Computed values

Crystal & Space group & System & Method & Remark & Highest zone-center phonon frequency [cm⁻¹] \\
\hline
Bi$_{4}$Sb$_{2}$S$_{3}$ & P-3m1 & ε$_{biax}$ = +2.25% in the (0001) plane, all other strains zero & r2SCAN+D3(BJ) & without LO-TO splitting & 209 \\
SrPd2In & P63/mmc & - & HSEsol & without LO-TO splitting & 187 \\
In$_{2}$AlAsSb$_{2}$ & P3m1 & under biaxial strain of +1% in the (0001) plane & PET-OMat-S (machine-learned potential) & without LO-TO splitting & 328 \\
KBa$_{2}$PO & P4/mmm & - & PBEsol & without LO-TO splitting & 359 \\
Cu$_{2}$NiSiSe$_{2}$Te$_{2}$ & C2 & - & PET-OMat-S (machine-learned potential) & without LO-TO splitting & 338 \\
Rh3PtAl4 & Pmmm & at 6 GPa & MACE-MPA-0 (machine-learned potential) & without LO-TO splitting & 335 \\
NbRuCu$_{4}$ & F-43m & - & r2SCAN & without LO-TO splitting & 393 \\
ScTiNO2 & I212121 & - & PBEsol & without LO-TO splitting & 864 \\